DFT results

formula & symmetry & system & method & remark & ordinary R_H at 295 K (H ∥ a, low-field limit, negative if electron-like) [×10⁻¹⁰ m³/C] & 295 K low-field ordinary Hall coefficient (B along c, electrons negative, holes positive) [×10⁻¹⁰ m³/C] & orientation-averaged normal Hall coefficient at 295 K (low field, negative for n-type conduction) [×10⁻¹⁰ m³/C] \\
\hline
tetragonal Ru5Ta3B2 & P4/mbm, no. 127 & r²SCAN geometry & PBEsol + Boltzmann transport with a constant relaxation time & the same calculation in r2SCAN missed its lab check on Hall coefficients for a constant mean free path; so anisotropic that a polycrystal's value can lie far from the mean & -8.51 & 24.1 & 2.38 \\